Simulation summary

Indium replacing zinc in zinc-blende ZnTe (charge +1, no free-carrier scattering, 1e20 defects/cm³) was studied in HSE06 (partly with r²SCAN force constants) + T-matrix and Boltzmann transport (remark: the same calculation in r2SCAN missed its lab check on dopants that give free carriers; the defect's scattering is probably a little low; the change in the bonds probably reaches beyond the atoms calculated), where its mean phonon-defect scattering rate (0.5 THz) equals 0.029 ns⁻¹, its mean phonon-defect scattering rate (1 THz) equals 0.90 ns⁻¹, its mean phonon-defect scattering rate (1.5 THz) equals 17 ns⁻¹ and its mean phonon-defect scattering rate (2 THz) equals 13 ns⁻¹.
Chromium replacing zinc in wurtzite zinc oxide (charge +2, 2 unpaired electrons, no free-carrier scattering, 1e20 defects/cm³) was studied in HSE06 (partly with r²SCAN force constants) + T-matrix and Boltzmann transport (remark: the same calculation in r2SCAN missed its lab check on dopants that give free carriers; the defect's scattering is probably a little low; leaves out scattering by the defect's spin or reorientation; the longest shear waves are probably too slow), where its mean phonon-defect scattering rate (0.5 THz) equals 0.018 ns⁻¹ and its mean phonon-defect scattering rate (1 THz) equals 0.23 ns⁻¹.